- hexagonal diamond Sn (space group No. 194), (0001) plane strained biaxially by -0.5%: WC lowest optical phonon at the zone centre (negative if imaginary) 26.79 cm⁻¹
- Ta2W2Cu (space group I4/mmm): vdW-DF2 lowest optical phonon at the zone centre (negative if imaginary) 91.70 cm⁻¹
- SnI2 (space group P3m1), on the lattice of PbI2: LDA lowest optical phonon at the zone centre (negative if imaginary) 14.43 cm⁻¹
- SrPb2SnO (space group P4/mmm): vdW-DF-cx lowest optical phonon at the zone centre (negative if imaginary) -54.82 cm⁻¹
- HfRuN2 (space group No. 51): PET-OMAD-S (machine-learned potential) lowest optical phonon at the zone centre (negative if imaginary) 95.99 cm⁻¹
- GeSbTe3 (space group No. 11), pressurized to 0.5 GPa: r2SCAN+rVV10 lowest optical phonon at the zone centre (negative if imaginary) 40.72 cm⁻¹
- SnSTe (space group No. 186), +1% [1-100] uniaxial strain: r2SCAN+D3(BJ) lowest optical phonon at the zone centre (negative if imaginary) 24.66 cm⁻¹
- Al6PSb5 (space group No. 156): r2SCAN lowest optical phonon at the zone centre (negative if imaginary) 34.99 cm⁻¹, mean lattice thermal conductivity at 300 K 25.48 W/(m K), lattice thermal conductivity across the c axis at 300 K 29.31 W/(m K), mean lattice thermal conductivity at 300 K with a single isotope of each element 26.07 W/(m K)
- Mo3P (space group No. 223): PBEsol lowest optical phonon at the zone centre (negative if imaginary) 101.9 cm⁻¹, electron-phonon coupling constant λ 0.870, electrons' mean free path at 300 K 3.578 nm
- 3C-BaOsO3: BEEF-vdW lowest optical phonon at the zone centre (negative if imaginary) 119.2 cm⁻¹
- Cu2ZnSnS4 (space group I-42m): SevenNet-0 (machine-learned potential) lowest optical phonon at the zone centre (negative if imaginary) 71.39 cm⁻¹
- Al5N2P3 (space group No. 160): PBEsol lowest optical phonon at the zone centre (negative if imaginary) 69.39 cm⁻¹